TlICl (I4/mmm) was studied in r2SCAN+rVV10, where its electric field gradient (EFG) Vzz at thallium nuclei equals -2.18 ×10²¹ V/m², its EFG asymmetry (Tl) equals 0.00, its electric field gradient (EFG) Vzz at iodine nuclei equals 126 ×10²¹ V/m², its EFG asymmetry (I) equals 0.00, its magnitude of e²qQ/h at the I site equals 2095 MHz and its highest I NQR frequency equals 629 MHz. Within r2SCAN meta-GGA, Sc3CoGe3 (C2/m) is found to have an electric field gradient (EFG) Vzz at cobalt nuclei of 4.40 ×10²¹ V/m², an EFG asymmetry (Co) of 0.96, a magnitude of e²qQ/h at the Co site of 44.6 MHz and a highest Co NQR frequency of 8.61 MHz. Within r2SCAN meta-GGA, rhombohedral Ga2MgO6Ti (R3) is found to have an electric field gradient (EFG) Vzz at magnesium nuclei of 0.74 ×10²¹ V/m², an EFG asymmetry (Mg) of 0.00, a magnitude of e²qQ/h at the Mg site of 3.58 MHz, a highest Mg NQR frequency of 1.07 MHz, an electric field gradient (EFG) Vzz at titanium nuclei of 2.60 ×10²¹ V/m² and an EFG asymmetry (Ti) of 0.00. monoclinic Ni2S (C2/c) was studied in r2SCAN meta-GGA, where its electric field gradient (EFG) Vzz at nickel nuclei equals -6.15 ×10²¹ V/m², its EFG asymmetry (Ni) equals 0.30, its magnitude of e²qQ/h at the Ni site equals 24.1 MHz, its highest Ni NQR frequency equals 12.2 MHz, its electric field gradient (EFG) Vzz at sulfur nuclei equals -3.61 ×10²¹ V/m² and its EFG asymmetry (S) equals 0.31.